Simulation summary

SevenNet-l3i5 (machine-learned potential) predicts that the (010) face of TiTaAl4 (Amm2, No. 38) (slab thickness = 3.9 Å) has a surface energy of 1.74 J/m2.
DFT (LDA) predicts that the (110) face of HfTi3 (P4/mmm, No. 123) (slab thickness = 10.6 Å) (remark: doubtful: it includes the strain energy of another functional's geometry) has a surface energy of 1.92 J/m2.
DFT (LDA) predicts that the (110) face of chalcopyrite lithium indium telluride (I-42d, No. 122) (slab thickness = 9.2 Å) (remark: doubtful: it includes the strain energy of another functional's geometry) has a surface energy of 0.39 J/m2.
PET-OMAD-S (machine-learned potential) gives the (10-10) face of wurtzite cuprous chloride (slab thickness = 9.7 Å) a surface energy of -0.10 J/m2.
DFT-PBEsol gives the (101) face of ZnIn2 (I4/mcm, No. 140) (slab thickness = 10.9 Å) (remark: doubtful: it includes the strain energy of another functional's geometry) a surface energy of 0.66 J/m2.
DFT-PBEsol gives the (111) face of Mg3Bi (Pm-3m, No. 221) (slab thickness = 15.8 Å) a surface energy of 0.53 J/m2.
DFT-PBE predicts that the (10-10) face of anti-NiAs-type niobium mononitride (slab thickness = 5.2 Å) has a surface energy of 2.11 J/m2.
PET-OMAD-S (machine-learned potential) predicts that the (11-20) face of WC-type zirconium monotelluride (slab thickness = 11.4 Å) has a surface energy of 1.13 J/m2.
DFT-PBE predicts that the (110) face of HfFeSe (F-43m, No. 216) (slab thickness = 4.1 Å) (remark: doubtful) has a surface energy of 1.36 J/m2.
DFT-PBEsol predicts that the (10-10) face of TiNiGa (P-62m, No. 189) (slab thickness = 5.8 Å) has a surface energy of 2.46 J/m2.
DFT-PBEsol predicts that the (010) face of In2AlSb2As (Imm2, No. 44) (slab thickness = 19.9 Å) has a surface energy of 0.46 J/m2.
DFT-PBEsol gives the (11-20) face of HfZrCN (R3m, No. 160) (slab thickness = 8.1 Å) a surface energy of 3.32 J/m2.
SevenNet-l3i5 (machine-learned potential) gives the (001) face of NaBiO2 (C2/c, No. 15) (slab thickness = 4.8 Å) a surface energy of 0.24 J/m2.
DFT-PBEsol gives the (0001) face of Pt2Al3 (P-3m1, No. 164) (slab thickness = 15.7 Å) (remark: doubtful: it includes the strain energy of another functional's geometry) a surface energy of 1.63 J/m2.
In experiments on Pb (fcc, Fm-3m), the mean surface energy is 0.6 J/m². rev-vdW-DF2 gives the (10-10) face of hexagonal close-packed metallic lead (slab thickness = 14.9 Å) a surface energy of 0.45 J/m2.
PET-OMat-S (machine-learned potential) gives the (110) face of KNaH2 (P4/mmm, No. 123) (slab thickness = 10.3 Å) a surface energy of 0.09 J/m2.
PET-OMat-S (machine-learned potential) predicts that the (001) face of tantalum(V) nitride (Cmcm, No. 63) (slab thickness = 5.1 Å) has a surface energy of 1.79 J/m2.
DFT-PBE predicts that the (001) face of rocksalt sodium hydride (slab thickness = 16.8 Å) has a surface energy of 0.20 J/m2.
DFT (LDA) gives the (110) face of β-gallium(III) nitride (slab thickness = 9.7 Å) a surface energy of 2.15 J/m2.
DFT-PBEsol predicts that the (110) face of Ti2GeSi3 (C222_1, No. 20) (slab thickness = 11.9 Å) has a surface energy of 1.91 J/m2.
DFT-PBEsol gives the (001) face of ruthenium(IV) oxide (P4_2/mnm, No. 136) (slab thickness = 6.2 Å) (remark: doubtful: it includes the strain energy of another functional's geometry) a surface energy of 1.88 J/m2.
PBE+D3(BJ) predicts that the (11-20) face of Ag2ClBr (R-3m, No. 166) (slab thickness = 5.9 Å) has a surface energy of 0.57 J/m2.
PBE+D3 predicts that the (11-20) surface of NaGeN (P63mc) (9.3 Å film) (remark: doubtful: it includes the strain energy of another functional's geometry) has a surface energy of 0.99 J/m2.
PW91 predicts that the (100) face of TaNO (C2/m, No. 12) (slab thickness = 6.2 Å) (remark: doubtful: it includes the strain energy of another functional's geometry) has a surface energy of 0.68 J/m2.
DFT-PBEsol gives the (010) face of IrBi2 (P2_1/c, No. 14) (slab thickness = 3.4 Å) a surface energy of 0.85 J/m2.
SevenNet-l3i5 (machine-learned potential) predicts that the (11-20) surface of In3P2As (P3m1) (6.3 Å film) has a surface energy of 0.53 J/m2.
DFT-PBEsol predicts that the (11-20) face of hexagonal tungsten mononitride (P-6m2, No. 187) (slab thickness = 8.5 Å) has a surface energy of 2.05 J/m2.
DFT-PBEsol gives the (010) face of WTa (Cmmm, No. 65) (slab thickness = 13.7 Å) a surface energy of 3.01 J/m2.
DFT-PBEsol gives the (10-10) face of Fe2P-type Pd2Ge (slab thickness = 17.4 Å) a surface energy of 1.56 J/m2.
MACE-MPA-0 (machine-learned potential) gives the (11-20) face of AuCu (P-6m2, No. 187) (slab thickness = 5.7 Å) a surface energy of 0.87 J/m2.
RPBE predicts that the (100) face of Sc5InN6 (C2/m, No. 12) (slab thickness = 4.8 Å) (remark: doubtful: it includes the strain energy of another functional's geometry) has a surface energy of 2.83 J/m2.
PET-MAD-S 1.6 (machine-learned potential) gives the (11-20) face of SrGaAl (P-6m2, No. 187) (slab thickness = 8.7 Å) a surface energy of 1.11 J/m2.